First-principles data

According to PBEsol, Reuss's bound at 300 K, K3Cu3P2 (R-3m) has a Reuss bulk modulus at 300 K by PBEsol of 26.2 GPa.
According to DFT (r2SCAN), Cu2KTe2 (I4/mmm) has a resistivity at 300 K of a square wire 8 nm wide in r2SCAN of 35.1 μΩ cm.
At the DFT (r2SCAN) level, BaLaNi3As3O (P4/nmm) shows a density of 6.76 g/cm³, an energy above competing phases of 0 meV/atom, a cohesive energy of 4.81 eV/atom and a states at Fermi level of 0.55 per eV per atom.
At the DFT (r2SCAN) level, cadmium diphosphide (Pna21) shows an energy of formation of -0.2 eV/atom.
According to hybrid DFT (HSE06), SnWO4 (P21/c) has a calculated least direct gap of 3.17 eV. Experiment gives SnWO4 (β, P213) a band gap of 2.7 eV (approximate).
At the PBEsol with the coupling to phonons level, Ca2HfTaN4 (R-3m) shows a Sommerfeld coefficient γ of 5.80 mJ/(mol K²).
According to DFT (r2SCAN), H4La2O2Sr (I4/mmm) has a density of 4.53 g/cm³, an energy above competing phases of 13 meV/atom and a cohesive energy of 4.55 eV/atom.
According to r²SCAN+rVV10, K4HfTe3Cl2 (C2/m) has a density of 3.99 g/cm³, an energy above competing phases of 1 meV/atom and a cohesive energy of 3.67 eV/atom.